formula	space group	system	theory	result
Sn2CaS3	I4/mmm, no. 139	uniaxial [100] strain of +0.5%	vdW-DF3-opt2	energy relative to the unstrained structure 0.116 meV atom⁻¹; uniaxial stress (+ tensile, − compressive) 0.372 GPa
GeSi2	P-3m1, no. 164	under biaxial strain of +1.5% in the (0001) plane	evGW0@r²SCAN	calculated band gap 0.97 eV